First-principles data

When He trapped at a vacancy of Al in IrAl in Pm-3m is calculated with RPBE on rescaled r²SCAN geometries (remark: not checked against measurements; the real crystal is probably full of vacancies, unlike this ideal one), the log10 of the vacancy concentration per host atom required to trap 50% of the He at 100 °C is -54.0, the log10 of the vacancy concentration per host atom required to trap 50% of the He at 400 °C is -29.7 and the log10 of the vacancy concentration per host atom required to trap 50% of the He at 800 °C is -18.5.